First-principles data

VMo4Si3, (101) film, with a thickness of about 11 Å, orientation given in the ordered crystal's own axes
functional: DFT-r2SCAN
density of states within about 0.2 eV of the Fermi energy: 0.763 states/eV per atom

Ge23Se (P1), close pair
functional: DFT (LDA)
remark: doubtful: it includes the strain energy of another functional's geometry
pair interaction energy (negative = attractive): -0.691 eV

ZrTi4Co (P4/mmm), (110) surface, 8.4 Å film
functional: DFT-r2SCAN
remark: doubtful
net magnetic moment μ: 0.0 μB/atom

Pb3SeTe2 (010) (Pmmn, #59), t_film = 6.4 Å
functional: HSE12
calculated energy gap: 1.8 eV